Computed values

hexagonal BaAu2 in #191
functional: RPBE + Boltzmann transport with electron-phonon scattering
remark: the same calculation in r2SCAN missed its lab check
electrical resistivity due to phonon scattering at 295 K, current along a: 18.4 μΩ cm
electrical resistivity due to phonon scattering at 295 K, current along c: 38.3 μΩ cm
phonon-limited ρ (295 K, from direction-averaged σ): 22.2 μΩ cm
carrier mean free path of the electrons at 295 K, as the ρλ product over the electron-phonon resistivity: 11.1 nm